Computed values

amorphous InGaZnO4 of low density (5.24 g/cm³), O atom (bonded to 2 In and 1 Zn; 3.55 Å from the defect) at an O vacancy holding two H (charge 0; as two H on metals; the missing O was bonded to 2 In and 2 Zn; nearest metals In at 1.9 Å, In at 2.2 Å, Zn at 2.3 Å, Zn at 2.3 Å and Ga at 3.4 Å) by HSE06 on r²SCAN geometries (remark: such values missed their lab check; a learned potential made the glass) -> quadrupole coupling C_Q of ¹⁷O 5.38 MHz